Simulation summary

Vacancy-mediated migration of Ag in cubic TiN (titanium mononitride) (No. 225) (on N's site, paired with a vacancy of N) was studied in optB86b-vdW on r²SCAN geometries (remark: not checked against measurements), where its E$_{b}$(solute–vacancy), with E$_{b}$ > 0 for attraction equals 0.04 eV.
Within RPBE + transition-state theory with r²SCAN vibrations, Zr2Si (I4/mcm) (0.2 at.% excess Zr) (remark: the same calculation in r2SCAN missed its lab check on diffusion in compounds; a lower path may exist) is found to have an E$_{a}$ of Si net-transport diffusivity (not tracer) at 300 °C, ∥ c of 1.78 eV, a log₁₀ of the c-axis Si diffusivity for net mass transport (not the tracer diffusivity) in cm²/s at 100 °C of -27.3, a log₁₀ of the c-axis Si diffusivity for net mass transport (not the tracer diffusivity) in cm²/s at 300 °C of -18.8 and a log₁₀ of the c-axis Si diffusivity for net mass transport (not the tracer diffusivity) in cm²/s at 400 °C of -16.5.
An O atom (of a hydroxyl; neighbours Ga at 1.90 Å (which has 4 O), In at 2.28 Å (6 O), In at 2.56 Å (7 O); H at 0.979 Å; 0.98 Å from the defect) at interstitial H (charge +1; as a hydroxyl; nearest metals Ga at 2.4 Å, In at 2.7 Å, Ga at 3.0 Å, Ga at 3.0 Å and In at 3.1 Å) in amorphous In-Ga-O with In:Ga = 1:1 (1 eV broadening, energy scale calibrated to ZnO's measured peak) was studied in r²SCAN with a full core hole (remark: such values missed their lab check; a learned potential made the glass), where its oxygen K-edge XAS onset (0.25 Mb cross-section threshold) equals 533.62 eV, its absorption-weighted mean photon energy ⟨E⟩ at the O K edge from 528 to 548 eV equals 539.39 eV, its O K-edge XANES peak energy (peak 1 of 3) equals 536.6 eV, its energy position of oxygen K-edge XANES peak 2 of 3 equals 538.4 eV and its energy of the 3rd of 3 absorption maxima at the oxygen K edge equals 542.0 eV.
Within ωB97M-V//ωB97X-D3(BJ), the gas-phase dissociation In(OiPr)⁺ → In + OiPr⁺ (rearranged) (remark: not checked against measurements) is found to have an E$_{diss}$ at 0 K of 0.82 eV.
S$_{C}$ in 4H-carborundum (4H polytype, charge +2, on the C site with 4 Si at 1.88 to 1.90 Å) was studied in DFT-r2SCAN, where its average net Bader charge of 4 silicon atoms at a distance of 2.2 Å from the defect centre equals 2.72 e and its average net Bader charge of 11 carbon atoms at a distance of 3.1 Å from the defect centre equals -2.72 e.
Within RPBE on rescaled r²SCAN geometries, a free-standing 0.92 nm diameter [110] nanowire of tetragonal TaP (tantalum monophosphide) (No. 109) (20 atoms per repeat, as Ta10P10, 300 K, current along the wire) (remark: not checked against measurements) is found to have a conductance in the ballistic limit of 3.26 G₀, a specific ballistic conductance G$_{b}$/A of 0.372 ×10¹⁵ S/m², a ratio of ballistic conductance per cross-sectional area to that of the bulk of 6.97 and an electrical conductivity normalized to the bulk value for the same constant relaxation time of 5.21.
the Mo_3 cluster on NH$_{2}$/H-terminated Si(100)-(2×1) (one NH$_{2}$ and one H per dimer, all NH$_{2}$ on the same side of the dimer row) (lowest form found, including any reaction with the surface) was studied in r²SCAN+rVV10 (remark: this method missed its lab check; may include a change of the surface itself; an atom lies within the surface; includes the cost of raising sunken adatoms to the surface; it reacts with the surface, and a lower structure may well be missing), where its cluster binding energy per atom vs. separated adatoms on the surface (positive = bound) equals 0.76 eV.
Within DFT-HSE06, Pt$_{i}$ in InP (indium(III) phosphide) (remark: a lower state may be missing; a further charge may be stable; this method missed its lab check) is found to have a maximum stable charge state, q$_{max}$ of 1 e and a lowest stable net charge of 0.00 e.
A Zn atom (bonded to 4 O; 3.33 Å from the defect) at an O vacancy holding one H (charge -1; as H on metal; the missing O was bonded to 2 In, 1 Ga and 1 Zn; nearest metals In at 1.6 Å, In at 2.0 Å, Zn at 2.2 Å, Ga at 3.3 Å and Ga at 3.4 Å) in non-crystalline InGaZnO$_{4}$ was studied in LAK on r²SCAN geometries (remark: such values missed their lab check; a learned potential made the glass; metals trap two of the electrons, and in HSE06 such forms are almost never as stable as charge +1), where its electric quadrupole interaction constant C_Q(⁶⁷Zn) equals 19.1 MHz.
Within a collision-limit estimate on ωB97M(2)//PBE0-D3(BJ), the gas-phase reaction SiCpF3 → SiF3 + Cp (remark: not checked against measurements) is found to have an upper limit of log10 k∞ (k∞ in s⁻¹) at 200 °C of -18.6, an upper limit of log10 k∞ (k∞ in s⁻¹) at 300 °C of -11.9 and an upper limit of log10 k∞ (k∞ in s⁻¹) at 400 °C of -7.2.
a single As_Al defect in the first atomic layer of Al$_{3}$Sc(111) (Al/Sc termination) was studied in rev-vdW-DF2 (remark: run without spin, though it may be magnetic), where its signed vertical distance of As above the clean slab's top atoms equals -0.05 Å, its As displacement from the ideal lattice site equals 0.07 Å, its d$_{min}$(As–Sc) equals 2.79 Å, its d$_{min}$(As–Al) equals 2.96 Å, its q$_{Bader}$(As) equals -1.22 e and its maximum host-atom displacement Δr$_{max}$ equals 0.11 Å.
Within r²SCAN+rVV10, SiH3(NiPr2) adsorbed on bare α-Al2O3(0001) (coverage 0.73 per nm², reacted: split into SiC6H16N (on Al and O) and H (on Al), 1 Si-H bond opened) (remark: not checked against measurements; other products may be lower) is found to have a reaction energy for chemisorption from the gas, with reaction at the surface (negative = exothermic) of -2.17 eV.
the gas-phase electron-impact dissociative ionization e + GeCl$_{2}$(OH) → GeCl(OH)⁺ + Cl + 2e was studied in r²SCAN-D4//ωB97X-D3(BJ) (remark: not checked against measurements), where its thermochemical threshold E$_{th}$(0 K) equals 11.86 eV.
Within optB88-vdW//rev-vdW-DF2, CH on (110)-oriented tetragonal MoSi$_{2}$ with a mixed Mo/Si terminating layer (remark: the same calculation in rev-vdW-DF2 missed its lab check) is found to have a ΔE$_{form}$ (ref. CH$_{4}$(g) and H$_{2}$(g)) of 0.30 eV.
Within one-shot HSE06 on r²SCAN+rVV10 orbitals and geometries, an isolated slab with 6 metal-atom layers built from bulk P21/c HfO$_{2}$ in the (001) orientation (with 1 HF taken up on each face per 26 Å² cell) (remark: not checked against measurements; sensitive to the arrangement of H; the k-mesh can miss a band edge) is found to have a bulk-referenced electron affinity (average of the two surfaces) of 2.85 eV.
dissociation of adsorbed Ir(cyclo[CCHCHCHCH]) into Ir* and cyclo[CCHCHCHCH]* on Ir(111) was studied in rev-vdW-DF2, where its length of the breaking Ir-C bond in the transition state equals 2.85 Å, its magnitude of the TS imaginary frequency with the slab atoms held fixed equals 51 cm⁻¹, its net adsorbate charge at the transition state from Bader analysis equals -0.34 e and its zero-point energy correction to the forward activation energy equals -0.03 eV.
Within ωB97M-V//ωB97X-D3(BJ), the gas-phase dissociative ionization e⁻ + SiF2(OSiMe3) → SiF2 + OSiMe3⁺ (rearranged) + 2 e⁻ (remark: not checked against measurements) is found to have a thermochemical threshold E$_{th}$(0 K) of 9.43 eV.
Within LDA on r²SCAN+rVV10 geometries, a vacuum-separated Hf$_{0.5}$Zr$_{0.5}$O$_{2}$ (010) slab containing 6 cation planes and constructed from the nonpolar orthorhombic structure (space group Pbcn) (indexed on a 4.9 × 5.7 × 5.2 Å cell, Hf and Zr in alternate planes, with 1 H2O taken up on each face per 26 Å² cell) (remark: not checked against measurements) is found to have a parent-crystal ΔE vs. bulk monoclinic (P21/c) of 194.4 meV per cation.
rutile-structured TiO$_{2}$ with Ti-site Hf substitution (1 in 16 f.u.) (stress-free, space group Fmm2, the ideal rutile cell's axes a ≤ b) was studied in DFT-PBEsol (remark: not checked against measurements), where its lattice parameter along the a axis equals 4.608 Å, its lattice parameter b equals 4.608 Å, its c equals 2.959 Å, its V$_{cell}$/Z equals 31.41 Å³ and its largest departure of a unit-cell angle from 90° equals 0.1 degrees.
rhombohedral Ca$_{2}$Pd$_{3}$Ge (No. 166) (averaged over orientations, single crystal with fully diffuse surfaces) was studied in PBEsol + a Boltzmann size-effect model (remark: not checked against measurements; its bulk resistivity comes from a calculation that missed its lab check), where its 295 K resistivity of a square nanowire, 5 nm × 5 nm cross-section equals 58.3 micro-ohm cm, its 295 K resistivity of a square nanowire, 10 nm × 10 nm cross-section equals 36.3 micro-ohm cm, its 295 K resistivity of a square nanowire, 20 nm × 20 nm cross-section equals 25.0 micro-ohm cm and its 295 K resistivity of a square nanowire, 50 nm × 50 nm cross-section equals 18.3 micro-ohm cm.
Within DFT-r2SCAN, an additional H atom in a-Ti$_{37}$Al$_{27}$C$_{36}$ (in one cell, at the most stable site, with nearby atoms Ti 1.92, Ti 1.99, Ti 2.03, Ti 2.22 Å away) (remark: a learned potential made the glass) is found to have a q$_{Bader}$(H) of -0.58 e, an approximate partial volume of H of 1.7 Å³ and a maximum host-atom displacement (Al atom) of 0.14 Å.
Within DD-RSH-CAM, Hf$_{Li}$ in ferroelectric lithium metatantalate (remark: spin-orbit coupling matters here, and is left out; less sure for a partly filled d or f shell) is found to have a transition level ε(3+/2+) measured from the VBM of 5.98 eV and a transition level ε(3+/2+) measured down from the CBM of 0.64 eV.
Within harmonic transition-state theory on rev-vdW-DF2, splitting of Mo(CO)2(NO)* into co-products Mo(CO)2* and NO* on the (111) face of molybdenum (remark: this method missed its lab check on barriers) is found to have a log10(k$_{1}$/s⁻¹), forward step, T = 200 °C of 9.1, a log10(k$_{1}$/s⁻¹), forward step, T = 300 °C of 9.8, a log10(k$_{1}$/s⁻¹), forward step, T = 400 °C of 10.3 and a 300 °C reverse rate constant per site at unit coverages, log10(k/s⁻¹) of 10.3.
Hf on Nb's site in B-Nb2O5 (C2/c) was studied in DD-RSH-CAM (remark: this charge state isn't settled), where its closest hafnium–oxygen distance, charge state +1 equals 1.94 Å, its off-center displacement of Hf (charge state +1) equals 0.22 Å, its closest hafnium–oxygen distance, charge state 0 equals 1.98 Å, its off-center displacement of Hf (charge state 0) equals 0.22 Å, its closest hafnium–oxygen distance, charge state -1 equals 1.94 Å and its off-center displacement of Hf (charge state -1) equals 0.04 Å.
An O atom (bonded to 2 Ga and 1 Zn; to 3 Ga and 1 Zn without the defect; 4.00 Å from the defect) at interstitial H (charge -1; as a hydroxyl; nearest metals Ga at 2.4 Å, Ga at 2.4 Å, Zn at 2.9 Å, Ga at 2.9 Å and Ga at 3.3 Å) in amorphous Ga-Zn oxide (Ga:Zn = 5:1) was studied in HSE06 on r²SCAN geometries (remark: such values missed their lab check; a learned potential made the glass; metals trap two of the electrons, and in HSE06 such forms are almost never as stable as charge +1), where its C_Q (e²qQ/h) of ¹⁷O equals 4.33 MHz.
Within HSE06+rVV10 on r²SCAN+rVV10 geometries, single potassium adatom on suspended monolayer MoTe$_{2}$ (1H polytype) without defects (where it lands, in a periodic sheet of 63 atoms) (remark: the spin state depends on the k-mesh) is found to have a highest occupied level relative to vacuum on the atom side of -3.19 eV and a LUMO level, with the atom-side vacuum level as zero of -2.78 eV.
a 3-layer stack of BN in Ab Ca Ac stacking (sites lettered from the bottom, anions in capitals) was studied in HSE06 on r²SCAN+rVV10 geometries (remark: not checked against measurements), where its energy of the top of the valence band measured from the vacuum level on the upper side, at 0.95 of the distance from Γ to K equals -6.624 eV, its layer-projected weight of the valence band maximum (VBM) on layer 1 from the bottom equals 2 %, its layer-projected weight of the valence band maximum (VBM) on layer 2 from the bottom equals 40 %, its layer-projected weight of the valence band maximum (VBM) on layer 3 from the bottom equals 58 %, its conduction band minimum at M relative to the top vacuum level equals -0.925 eV and its CBM weight on layer 1 from the bottom equals 28 %.
oxygen vacancy in amorphous indium–gallium–zinc oxide (In:Ga:Zn atomic ratio 3:1:2) (Fermi level at the conduction band minimum, against ½O2) was studied in DFT-r2SCAN (remark: a learned potential made the glass; not checked against measurements), where its standard deviation across samples of the minimum formation energy plus long-range diffusion barrier, charge +2 equals 0.23 eV.
adsorbed SiH$_{4}$ on bare Pd(111) (coverage 0.95 per nm², reacted: split into SiH (on Pd) and 3 × H (on Pd), 3 Si-H bonds opened) was studied in r²SCAN+rVV10, where its non-local van der Waals contribution to the adsorption energy equals -0.32 eV.
Within HSE06 on r²SCAN+rVV10 geometries, polar orthorhombic (Pca21) ZrO2 with Ga on 6.25% of the cation sites and compensating vacancies on 1.56% of the O sites ((001) film at -3% biaxial strain, one quasi-random Zr30Ga2O63 cell) (remark: not checked against measurements) is found to have a calculated E$_{g}$ (counting any defect levels) of 5.27 eV.
As$_{O}$ in ZnO (zinc(II) oxide) was studied in DD-RSH-CAM (remark: this method missed its lab check on levels), where its emission FWHM at 300 K for hole capture in charge state -1 equals 0.51 eV.
the gas-phase reaction [GaMe2Br]2 → 2 GaMe2Br was studied in a collision-limit estimate on PBE0-D3(BJ) (remark: not checked against measurements), where its upper limit of log10 k∞ (k∞ in s⁻¹) at 200 °C equals 7.8, its upper limit of log10 k∞ (k∞ in s⁻¹) at 300 °C equals 9.7 and its upper limit of log10 k∞ (k∞ in s⁻¹) at 400 °C equals 11.1.